First-principles data

tetragonal Zr2Pt3Zn [P4mm] by DFT (r2SCAN) -> unscreened plasma energy of the conduction electrons 3.97 eV, minimum Drude plasma frequency over polarization directions 3.24 eV, lowest plasmon excitation energy 12.66 eV, solar absorptance α_s (opaque) 52 %, luminous transmittance of a 10 nm thick film 23 %, bandwidth of hyperbolic dispersion 0.00 eV
TiW2 [Fmmm] by DFT (r2SCAN) -> unscreened plasma energy of the conduction electrons 6.23 eV, minimum Drude plasma frequency over polarization directions 5.76 eV, lowest plasmon excitation energy 15.49 eV, localised surface plasmon Q factor (−ε_1/ε_2) for 633 nm light 0.05, solar absorptance α_s (opaque) 38 %, luminous transmittance of a 10 nm thick film 21 %
orthorhombic MnS2 [Pnnm] by DFT (r2SCAN) -> unscreened plasma energy of the conduction electrons 3.05 eV, minimum Drude plasma frequency over polarization directions 2.44 eV, lowest plasmon excitation energy 21.71 eV, solar absorptance α_s (opaque) 51 %, luminous transmittance of a 10 nm thick film 28 %, bandwidth of hyperbolic dispersion 0.00 eV
hexagonal Sc6PtSb2 [P-62m] by DFT (r2SCAN) -> unscreened plasma energy of the conduction electrons 2.18 eV, minimum Drude plasma frequency over polarization directions 1.49 eV, lowest plasmon excitation energy 14.49 eV, localised surface plasmon Q factor (−ε_1/ε_2) for 633 nm light 0.00, solar absorptance α_s (opaque) 51 %, luminous transmittance of a 10 nm thick film 40 %
cubic Li2CdSb [Fm-3m] by DFT (r2SCAN) -> unscreened plasma energy of the conduction electrons 6.34 eV, lowest plasmon excitation energy 1.37 eV, onset of interband transitions 1.24 eV, photon-energy span of the clear window above the plasmon 0.00 eV, solar absorptance α_s (opaque) 41 %, luminous transmittance of a 10 nm thick film 16 %
orthorhombic TiNb3Ga4 [Pmn2_1] by DFT (r2SCAN) -> unscreened plasma energy of the conduction electrons 2.82 eV, minimum Drude plasma frequency over polarization directions 2.77 eV, lowest plasmon excitation energy 18.02 eV, solar absorptance α_s (opaque) 42 %, luminous transmittance of a 10 nm thick film 20 %, bandwidth of hyperbolic dispersion 0.00 eV
Ca2Ru2As2N [C2/m] by DFT (r2SCAN) -> unscreened plasma energy of the conduction electrons 2.94 eV, minimum Drude plasma frequency over polarization directions 1.51 eV, lowest plasmon excitation energy 17.45 eV, localised surface plasmon Q factor (−ε_1/ε_2) for 633 nm light 0.03, solar absorptance α_s (opaque) 51 %, luminous transmittance of a 10 nm thick film 33 %
monoclinic Ba2InSbAs [P2_1/m] by r2SCAN+rVV10 -> unscreened plasma energy of the conduction electrons 1.53 eV, minimum Drude plasma frequency over polarization directions 1.07 eV, lowest plasmon excitation energy 10.28 eV, solar absorptance α_s (opaque) 66 %, luminous transmittance of a 10 nm thick film 41 %, bandwidth of hyperbolic dispersion 0.03 eV
tetragonal Ti4RuAg [P4/mmm] by DFT (r2SCAN) -> unscreened plasma energy of the conduction electrons 3.49 eV, minimum Drude plasma frequency over polarization directions 2.42 eV, lowest plasmon excitation energy 10.82 eV, solar absorptance α_s (opaque) 41 %, luminous transmittance of a 10 nm thick film 15 %, bandwidth of hyperbolic dispersion 0.00 eV
monoclinic Sr2Cu2Sn [C2/c] by DFT (r2SCAN) -> unscreened plasma energy of the conduction electrons 1.75 eV, minimum Drude plasma frequency over polarization directions 1.28 eV, lowest plasmon excitation energy 11.04 eV, localised surface plasmon Q factor (−ε_1/ε_2) for 633 nm light 0.33, solar absorptance α_s (opaque) 43 %, luminous transmittance of a 10 nm thick film 32 %
tetragonal Sr2Pd4CuP3 [P-4m2] by DFT (r2SCAN) -> unscreened plasma energy of the conduction electrons 4.17 eV, minimum Drude plasma frequency over polarization directions 3.39 eV, lowest plasmon excitation energy 14.07 eV, localised surface plasmon Q factor (−ε_1/ε_2) for 633 nm light 0.13, solar absorptance α_s (opaque) 47 %, luminous transmittance of a 10 nm thick film 40 %
tetragonal LaY2Pt2 [P4/mbm] by DFT (r2SCAN) -> unscreened plasma energy of the conduction electrons 3.04 eV, lowest plasmon excitation energy 11.55 eV, localised surface plasmon Q factor (−ε_1/ε_2) for 633 nm light 0.33, solar absorptance α_s (opaque) 40 %, luminous transmittance of a 10 nm thick film 31 %, bandwidth of hyperbolic dispersion 0.00 eV